HSEsol gives Al substituting for Zr (4-fold site) in Zr3N4 (Fd-3m) (16.7% Al) a calculated widest gap near the Fermi level of 1.649 eV, a calculated gap between filled and empty levels of 0.000 eV, a net spin moment of the cell of 1 μB and a largest spin moment on one atom of 0.124 μB. Experiment gives undoped Zr3N4 (cubic Th3P4 type, I-43d) a band gap of 1.6 eV (direct; spectroscopy combined with theory, soft X-ray spectroscopy).
HSE06 predicts that rhombohedral Al4C3 (R-3m) has a calculated widest gap near the Fermi level of 2.152 eV and a calculated gap between filled and empty levels of 2.152 eV. Measurements on it find a band gap of 3.0 eV (approximate value).
PBE0 gives HfTiO4 (P21212) a calculated widest gap near the Fermi level of 5.004 eV and a calculated gap between filled and empty levels of 5.004 eV. Experimentally, HfTiO4 (orthorhombic, Pbcn) has an optical gap of 3.42 eV (film, as deposited, indirect allowed transition, XPS Hf:Ti 0.48:0.52, optical absorption).
vdW-DF-cx predicts that a tantalum atom occupying a tin lattice site in SnTiO$_{4}$ (I$\bar{4}$m2, No. 119) (1 in 5) (remark: doubtful: the moment doesn't fit the electron count, so bands are partly filled on this k-mesh) has a calculated widest gap near the Fermi level of 2.503 eV and a calculated gap between filled and empty levels of 0.000 eV.